{"formula": "trigonal In4Se3S", "sg": "P3m1", "case": "(0001)-plane biaxial strain: -1%", "xc": "SevenNet-0+D3(BJ) (machine-learned potential)", "energy relative to the unstrained structure [meV per atom]": 1.672, "mean in-plane stress (negative in compression) [GPa]": -0.952}
{"formula": "tetragonal PZT 50/50", "sg": "I4mm", "case": "(001)-plane biaxial strain: -2%", "xc": "GGA-PBEsol", "computed VBM–CBM gap [eV]": 2.14}
{"formula": "orthorhombic Mg3Ti2O7", "sg": "Cmc21", "case": "(001) in-plane biaxial strain of +2.4%, no out-of-plane cell relaxation", "xc": "PET-MAD-S 1.6 (machine-learned potential)", "energy relative to the unstrained structure [meV per atom]": 12.95, "mean in-plane stress (negative in compression) [GPa]": 8.175}
{"formula": "tetragonal silver(II) oxide", "sg": "P42/mmc", "xc": "PET-OMat-S (machine-learned potential)", "remark": "without LO-TO splitting", "ω_max(Γ) [cm^-1]": 432}
{"formula": "LuAgSb4O12", "sg": "P-1", "xc": "PET-MAD-S 1.6 (machine-learned potential)", "lowest optical phonon frequency at Γ (imaginary shown as negative) [cm^-1]": 52.85}
{"formula": "hexagonal Li2AuP", "sg": "P63/mmc", "case": "(0001)-plane biaxial strain: +1.2%", "xc": "GGA-PBEsol", "out-of-plane strain normal to (0001) [%]": -0.393}
{"formula": "rhombohedral Hf2Nb3N5", "sg": "R-3m", "xc": "PET-OMAD-S (machine-learned potential)", "elastic modulus C44 [GPa]": 206.1, "ν (Hill average)": 0.273, "longitudinal sound velocity vl (polycrystalline) [km s⁻¹]": 6.664, "polycrystalline transverse sound velocity [km s⁻¹]": 3.722, "Debye temperature from elastic constants [K]": 557.8}
{"formula": "rhombohedral CdPbSSe", "sg": "R3m", "case": "(11-20) in-plane biaxial strain of +1.5%, no out-of-plane cell relaxation", "xc": "GGA-PBE", "directionally averaged hole effective mass (harmonic mean) [mₑ]": 0.441}
{"formula": "hexagonal NbWS4", "sg": "P-6m2", "case": "[11-20] axis strained uniaxially by +1%", "xc": "PBE+D3(BJ)", "lattice parameter a [Å]": 3.225, "cell length c [Å]": 11.98, "density [g/cm³]": 6.189, "nearest-neighbor distance averaged over all atoms [Å]": 2.432, "shortest Nb nearest-neighbour distance [Å]": 2.447, "longest Nb bond length in the first coordination shell [Å]": 2.454}
{"formula": "HfTiS2Se2", "case": "nanosheet", "xc": "GGA-PBEsol", "E_vac − E_CBM [eV]": 5.52}
{"formula": "tetragonal Mn2NiZn", "sg": "P4/mmm", "xc": "r²SCAN", "average DOS within approximately ±0.2 eV of the Fermi level [states/eV per atom]": 0.532, "Fermi velocity averaged over the Fermi surface [10⁵ m/s]": 4.792, "electron spin polarization in an energy window around EF [%]": -41.77, "largest single-site spin moment (m_max) [μ_B]": 3.715}
{"formula": "orthorhombic Ge3Si5", "sg": "Amm2", "case": "(001) in-plane biaxial strain of +4.5%, no out-of-plane cell relaxation", "xc": "CHGNet 0.3.0 (machine-learned potential)", "lowest optical phonon frequency at Γ (imaginary shown as negative) [cm^-1]": 73.59}